Calculated properties

Rb2CaSe2O8 in R-3m, rhombohedral (-1.5% biaxial strain in the (0001) plane) was studied in vdW-DF-C09, where its harmonic average of the effective mass of holes over crystal directions equals 5.138 m_0.

B1 CdTe (+1.5% biaxial strain in the (111) plane) was studied in PBEsol, where its DOS near EF (about ±0.2 eV) equals 0.458 states/eV per atom, its Fermi velocity averaged over the Fermi surface equals 5.891 10⁵ m/s, its strain energy Es equals 2.386 meV atom⁻¹ and its direction-averaged in-plane stress σip (positive for tension) equals 1.056 GPa.

RuNi5Cu2 in P-6m2 was studied in PET-OMat-S (machine-learned potential), where its frequency of the lowest Γ-point optical mode (negative values denote imaginary frequencies) equals 46.31 1/cm.

Within HSE06, Ga2TeSe2 in P1, triclinic is found to have a calculated electronic band gap of 2.02 eV.

Au2CuPbTe4 in I-42m, tetragonal was studied in PBEsol, where its C33 equals 62.32 GPa, its C44 equals 16.88 GPa, its Poisson's ratio (Hill) equals 0.402, its longitudinal wave velocity of the polycrystalline aggregate equals 2.964 km s⁻¹, its shear sound speed (polycrystalline) equals 1.198 km s⁻¹ and its Debye characteristic temperature from elastic data equals 129.4 K.

Experiment gives PbGeO3 (phase not stated) an optical gap of 3.94 eV (powder, nanostructure, flower-like microstructures of nanorods 100-300 nm wide, optical absorption edge). Within HSE06, PbGeO3 in Pmmn, orthorhombic is found to have a calculated electronic band gap of 3.72 eV.

Sr2Mg2SiGe in Pmc21 (on the lattice of Ba2Mg2SiGe) was studied in HSE06, where its calculated direct gap Eg,dir equals 0.426 eV and its optical transition energy (median) equals 2.377 eV.

RaSrSTe in R3m (on the lattice of BaSrSTe) was studied in PBEsol, where its electron effective mass m* equals 0.38 m_0.

HfSeH2 in R3m, rhombohedral was studied in PBEsol, where its frequency of the lowest Γ-point optical mode (negative values denote imaginary frequencies) equals 168.7 1/cm.

C10H8BF2N2 in P-1 was studied in PET-MAD-S 1.6+D3(BJ) (machine-learned potential), where its formation energy equals -0.43 eV/atom.

Within SevenNet-l3i5 (machine-learned potential), SrCu3InO4 in Ama2, orthorhombic (remark: without LO-TO splitting) is found to have an ω_max(Γ) of 484 1/cm.

Within PET-OMat-S (machine-learned potential), Ni2CoCuIn8 in P422, tetragonal is found to have a volume per atom of 19.3 Å3/atom.